DFT results

When the NH3/Ni(111) adsorption system is calculated with optB88-vdW//rev-vdW-DF2 (remark: the same calculation in rev-vdW-DF2 missed its lab check), the adsorption energy (negative if bound) is -0.99 eV.

When the reaction [C6H5N]H* + MoO2Cl2 → [C6H5N]MoO2Cl* + HCl at a full inhibitor layer of aniline (bound by aniline → C6H6N* + ½ H2; 2.0 per nm²) on pristine Co(0001) (10 Pa gas pressure, 1.47 nm² cell) is calculated with transition-state theory on optB88-vdW//r2SCAN+rVV10 (remark: not checked against measurements; from a constrained structure, not a true saddle; with estimated vibrations), the Arrhenius activation energy of the reaction from the adsorbed state (400 °C) is 0.60 eV, the log10 of the rate constant of the reaction from the adsorbed state in s⁻¹ (400 °C) is 8.7, the log10 of the reverse rate constant in s⁻¹ (400 °C) is 6.0 and the log10 of the reaction probability per collision (400 °C) is -0.1.